Calculated properties

orthorhombic Pd3Pt5Ag (Imm2); SevenNet-l3i5 (machine-learned potential); formation energy from the elements: 0.0 eV per atom